Calculated properties

## FeCoPt [Pnma]
LDA (VWN) results
density of states N(E) averaged over approximately E<sub>F</sub> ± 0.4 eV: 1.316 states/eV per atom
spin polarization ratio near the Fermi energy: -19.36 %
highest spin moment of any atom: 2.608 Bohr magnetons

## Pd3Pt2Ni3 [R3m], no spin
PBEsol results
cell volume per atom: 13 Å^3/atom

## NaBaVF6 [P312], +0.5% biaxial strain in the (0001) plane
rSCAN results
magnetization M: 0.2 μB per atom

## copper cadmium gallium sulfide CuCd<sub>2</sub>GaS<sub>4</sub> [No. 31]
PBEsol results
formation energy per atom: -0.6 eV per atom

## Ta-V-Ni-Cd compound TaV<sub>2</sub>Ni<sub>6</sub>Cd<sub>3</sub> [No. 65]
PBEsol results
bulk modulus B: 167 GPa

## Zn4SSe3 [Pmm2]
r2SCAN results
formation energy per atom: -0.9 eV per atom

## Fe-Ni-Pd compound FeNi<sub>9</sub>Pd<sub>2</sub> [No. 123]
PBEsol results
density of states N(E) averaged over approximately E<sub>F</sub> ± 0.4 eV: 1.241 states/eV per atom
spin polarization ratio near the Fermi energy: -58.87 %
highest spin moment of any atom: 2.800 Bohr magnetons

## Fe5Pt4Ni4 [I4/m], at 8 GPa
r2SCAN results
density of states N(E) averaged over approximately E<sub>F</sub> ± 0.4 eV: 0.759 states/eV per atom
spin polarization ratio near the Fermi energy: -62.06 %
highest spin moment of any atom: 3.067 Bohr magnetons